formula & space group & system & theory & remark & result \\
\hline
rhombohedral NaTaN$_2$ & #166 & - & r²SCAN & - & net magnetization 0.00 μ_B/atom \\
MnSi2O6 & P-1 & - & r2SCAN+U+rVV10 & - & energy cost of exfoliation per unit area (ΔE$_{exf}$) 17.1 meV/Å² \\
normal spinel magnesium indate & - & - & r²SCAN & - & ΔE$_f$ -2.13 eV per atom \\
rhombohedral Nd$_2$LuPt$_2$ & #148 & - & r²SCAN & - & ΔE$_f$ -1.09 eV per atom \\
rhombohedral Sr$_3$VO$_4$(AsO$_4$) & #146 & - & r²SCAN & - & ρ 4.71 g/cm3; E$_{hull}$ (compound itself excluded from the hull) -1 meV per atom; E$_{coh}$ per atom 5.57 eV per atom \\
AgCuIn2Se4 & I-4 & - & r²SCAN & - & net magnetization 0.00 μ_B/atom \\
monoclinic FeCrO(PO$_4$) & #15 & - & r2SCAN+U & - & net magnetization 0.00 μ_B/atom \\
CaHgC4 & P6/mmm & - & r2SCAN+rVV10 & - & volume 14.1 Å3/atom \\
rhombohedral aluminium monoselenide & #160 & - & r2SCAN+rVV10 & - & ρ 3.52 g/cm3; E$_{hull}$ (compound itself excluded from the hull) 11 meV per atom; E$_{coh}$ per atom 4.04 eV per atom \\
rhombohedral Hf$_2$In$_2$N & #166 & - & r²SCAN & - & incompressibility 118 GPa \\
hexagonal TaHS$_2$ & #190 & - & r2SCAN+rVV10 & - & net magnetization 0.00 μ_B/atom \\
hexagonal YNi$_4$Zn & #180 & - & r²SCAN & the magnetic order is undecided & maximum atomic magnetic moment μ$_{max}$ 0.10 Bohr magnetons; saturation magnetic polarisation J$_s$ 0.04 T; abs(P(E$_F$)) 19 %; E(lowest non-FM order) − E(FM) 0.0 meV per magnetic atom \\
orthorhombic HfTi$_2$C & #65 & - & r²SCAN & - & volume 15.6 Å3/atom \\
hexagonal scandium monosulphide & #194 & - & GGA-PBEsol & - & net magnetization 0.00 μ_B/atom \\
Zr7RhInAl & P4/mmm & - & GGA-PBEsol & - & volume 20.1 Å3/atom \\
orthorhombic RbIn(CO$_3$)(OH)$_2$ & #63 & - & r2SCAN+rVV10 & - & self-trapping energy of the hole polaron 0.85 eV; energy of the self-trapped hole level above the valence band maximum 1.99 eV \\
triclinic KWS$_3$ & #2 & spin-paired calculation & r2SCAN+rVV10 & - & volume 25.2 Å3/atom \\
monoclinic ordered Hg$_{0.25}$Zn$_{0.75}$Se$_{0.75}$S$_{0.25}$ & #8 & - & r2SCAN+rVV10 & - & incompressibility 67 GPa \\
chalcopyrite CuBSe$_2$ & - & - & r2SCAN+rVV10 & - & volume 16.7 Å3/atom \\
tetragonal AgAlSiS$_4$ & #82 & - & HSE06 & - & calculated bandgap energy 3.69 eV \\
Ta9Nb3In5C8 & Pmm2 & (010) surface & r²SCAN & - & adsorption energy of intact H$_2$O (r²SCAN) -0.29 eV \\
Gd2NH & R-3m & (10-17) surface & r²SCAN & - & surface energy γ 0.92 J/m² \\
trigonal NaPbLaIr$_6$B$_7$N$_7$Te$_{12}$ & #143 & - & r2SCAN+rVV10 & - & volume 20.3 Å3/atom \\
orthorhombic NiRh$_3$(001) slab & #63 & - & RPBE & on (001), nearest to Ni & RPBE dissociative adsorption energy of N$_2$ (adjacent fragments) 0.19 eV \\
orthorhombic KHfO(AsO$_4$) & #33 & - & r²SCAN & - & volume 16.3 Å3/atom \\
tetragonal Zr$_{15}$GeO$_{32}$ & #121 & - & r²SCAN & - & net magnetization 0.00 μ_B/atom \\
tetragonal ordered ZnGe$_{0.5}$Si$_{0.5}$P$_2$ & #82 & - & r2SCAN+rVV10 & - & G 57 GPa; E 142 GPa \\
cubic Fe$_2$TaSi & #225 & neutral vacant Fe site, iron-rich environment & r²SCAN & - & ΔE$_f$ 0.36 eV \\
B1 yttrium(III) nitride & - & H in an interstitial position & r²SCAN & - & relaxation volume Ω$_{rel}$ of an interstitial hydrogen atom 2.3 Å³; M$_{tot}$(host cell + one H atom) − M$_{tot}$(host cell) 0.00 Bohr magnetons \\
tetragonal Zr$_{14}$NbAg$_2$Hg$_2$Sn & #84 & - & r2SCAN+rVV10 & - & net magnetization 0.00 μ_B/atom \\
beryl-type Be$_3$Sc$_2$Si$_6$O$_{18}$ & - & - & GGA-PBEsol & - & incompressibility 164 GPa \\
monoclinic BT2(201) slab & #5 & - & r²SCAN & - & surface energy γ 1.03 J/m² \\